DFT results

Ga-Zn-O in the amorphous phase (Ga:Zn at. ratio 1:5), O atom (bonded to 2 Ga and 1 Zn; 2.90 Å from the defect) at an O vacancy holding one H (charge +1; as H on metal; the missing O was bonded to 2 Ga and 1 Zn; nearest metals Ga at 1.7 Å, Zn at 1.8 Å, Ga at 3.0 Å, Zn at 3.5 Å and Zn at 3.5 Å) by r2SCAN meta-GGA (remark: such values missed their lab check; a learned potential made the glass; includes a lasting rearrangement of the glass) => quadrupole coupling C_Q of ¹⁷O 4.99 MHz, field-gradient asymmetry η 0.61
amorphous In-Ga oxide (In:Ga = 1:5), O atom (bonded to 3 Ga; to 1 In and 2 Ga without the defect; 2.70 Å from the defect) at interstitial H (charge -1; as a hydroxyl; nearest metals Ga at 2.4 Å, Ga at 2.7 Å, In at 2.7 Å, Ga at 2.9 Å and Ga at 3.6 Å) by LAK on r²SCAN geometries (remark: such values missed their lab check; a learned potential made the glass; metals trap two of the electrons, and in HSE06 such forms are almost never as stable as charge +1; includes a lasting rearrangement of the glass) => quadrupole coupling C_Q of ¹⁷O 4.71 MHz
a-InGaZnO (In:Ga:Zn = 2:1:2), O atom (bonded to 3 In; 3.08 Å from the defect) at interstitial H (charge +1; as a hydroxyl; nearest metals In at 2.5 Å, In at 2.7 Å, In at 2.8 Å, Zn at 2.8 Å and In at 2.9 Å) by r2SCAN meta-GGA (remark: such values missed their lab check; a learned potential made the glass; includes a lasting rearrangement of the glass; the sign means little, as η is near 1) => quadrupole coupling C_Q of ¹⁷O 4.10 MHz, field-gradient asymmetry η 0.95
amorphous InGaZnO4, O atom (bonded to 3 Ga at 1.87 to 1.93 Å), defect-free, quenched sample 3 by r²SCAN with semicore states (remark: such values missed their lab check; a learned potential made the glass) => quadrupole coupling C_Q of ¹⁷O 5.22 MHz
a-InGaZnO (In:Ga:Zn = 1:3:2), O atom (bonded to 1 In, 1 Ga and 2 Zn at 1.86 to 2.32 Å), melt-quench model no. 7, without defects by r²SCAN with semicore states (remark: such values missed their lab check; a learned potential made the glass) => quadrupole coupling C_Q of ¹⁷O -2.19 MHz
amorphous In-Ga-Zn oxide (In:Ga:Zn = 1:3:6), O atom (bonded to 1 In and 3 Zn at 1.93 to 2.12 Å), defect-free, quenched sample 3 by r2SCAN meta-GGA (remark: such values missed their lab check; a learned potential made the glass) => quadrupole coupling C_Q of ¹⁷O 1.79 MHz, field-gradient asymmetry η 0.28
Ga-Zn-O in the amorphous phase (Ga:Zn at. ratio 1:2), O atom (bonded to 3 Zn; 2.69 Å from the defect) at an O vacancy holding one H (charge +1; as H on metal; the missing O was bonded to 1 Ga and 3 Zn; nearest metals Ga at 1.8 Å, Zn at 1.9 Å, Zn at 2.4 Å, Zn at 3.0 Å and Zn at 3.2 Å) by LAK on r²SCAN geometries (remark: such values missed their lab check; a learned potential made the glass) => quadrupole coupling C_Q of ¹⁷O 4.66 MHz
a-InGaZnO (In:Ga:Zn = 2:1:1), O atom (bonded to 3 In; 1.61 Å from the defect) at interstitial H (charge -1; as a hydroxyl; nearest metals In at 2.8 Å, In at 2.8 Å, In at 2.9 Å, In at 3.0 Å and In at 3.1 Å) by HSE06 on r²SCAN geometries (remark: such values missed their lab check; a learned potential made the glass; it may ionize in a larger cell; metals trap two of the electrons, and in HSE06 such forms are almost never as stable as charge +1; includes a lasting rearrangement of the glass; the sign means little, as η is near 1) => quadrupole coupling C_Q of ¹⁷O -2.82 MHz